First-principles data

We ran DFT (PBEsol) on MnFeGa2 [P4/mmm] and found that its DOS within ~0.2 eV of E$_F$ is 0.857 states/eV per atom, its mean Fermi velocity ⟨v$_F$⟩ is 2.747 10⁵ m/s, its electron spin polarization in an energy window around E$_F$ is -65.77 % and its maximum atom-resolved spin moment is 2.332 μ_B.
When TiSi2-type titanium digermanide (-0.75% uniaxial strain along [010]) is calculated with DFT (PBEsol), the DOS within ~0.2 eV of E$_F$ is 0.356 states/eV per atom, the E(ε) − E(0) is 0.805 meV/atom and the tension-positive uniaxial stress is -2.018 GPa.
We ran PW91 on an ultrathin sheet of HfMo$_2$Se$_5$Te and found that its DOS within ~0.2 eV of E$_F$ is 0.250 states/eV per atom.
When Zr4Al3 [P6/mmm] is calculated with DFT (LDA), the DOS within ~0.2 eV of E$_F$ is 0.533 states/eV per atom.
When Li$_2$NbSe$_2$ [P$\bar{4}$m2] (+1.6% biaxial strain in the (001) plane) is calculated with DFT (PBEsol), the DOS within ~0.2 eV of E$_F$ is 0.754 states/eV per atom, the E(ε) − E(0) is 1.622 meV/atom and the mean in-plane normal stress in the tension-positive convention is 0.906 GPa.
When a sheet of NiOCl (on the lattice of CrOCl) is calculated with DFT (PBE), the DOS within ~0.2 eV of E$_F$ is 0.798 states/eV per atom.
When B2 ruthenium aluminide (-2% biaxial strain in the (001) plane) is calculated with DFT (LDA), the DOS within ~0.2 eV of E$_F$ is 0.762 states/eV per atom and the mean Fermi velocity ⟨v$_F$⟩ is 5.697 10⁵ m/s.
When Ti$_3$Co$_3$GeSi$_2$ [P$\bar{6}$] (+2.4% uniaxial strain along [1-100]) is calculated with revTPSS, the DOS within ~0.2 eV of E$_F$ is 0.802 states/eV per atom.